Simulation summary

Q: What does GGA-PBE give for Y2O2Se (P-3m1, No. 164)?
A: The formation energy is -3.11 eV/atom.

Task: estimate the r²SCAN result for SrTa2O6 (Pbam, No. 55).
Answer: formation energy -3.27 eV/atom

Task: estimate the GGA-PBE result for Pb3SiO5 (P-1).
Answer: formation energy -1.62 eV/atom

Task: estimate the r²SCAN result for La2RuIrC4 (Pc, No. 7).
Answer: formation energy -0.33 eV/atom

Task: estimate the r²SCAN result for Li4GeO4 (Pc, No. 7).
Answer: formation energy -2.02 eV/atom

Task: estimate the r²SCAN+D4 result for Cd(OH)2 (Cm).
Answer: formation energy -1.19 eV/atom
In the lab, Cd(OH)2 (phase not stated) shows a formation enthalpy of -133.26 kcal/mol (298 K, active form).

Task: estimate the r²SCAN result for AcCu3Tc4O12 (Im-3, No. 204).
Answer: formation energy -1.66 eV/atom

Task: estimate the r²SCAN result for La3ScO6 (R-3, No. 148).
Answer: formation energy -3.71 eV/atom

Q: What does rev-vdW-DF2 give for ordered RbI0.25Br0.75 (Im-3m, No. 229)?
A: The formation energy is -1.71 eV/atom.

Q: What does r²SCAN+U give for NaCrGe2O6 (C2/c)?
A: The formation energy is -2.09 eV/atom.

Task: estimate the r²SCAN+U+rVV10 result for TlTiCl3 (C2/m, No. 12).
Answer: formation energy -1.60 eV/atom

Task: estimate the r²SCAN result for SrAgF4 (I4/mcm, No. 140).
Answer: formation energy -2.80 eV/atom